First-principles data

Formula	Case	Functional	Remark	Stored energy of the relaxed damage [eV]
Si₂N₂O	primary knock-on nitrogen atom, sinoite structure, c < b < a, PKA bonded to 3 Si, 200-atom supercell, 0 K, recoil along [0.71 -0.33 1], 32° from the direction to a bonded neighbor, impact parameter 0.9 Å with the Si atom 1.4 Å ahead, single trajectory, PKA energy 29.7 eV	HSE06 on r2SCAN geometries	not checked against measurements	10.00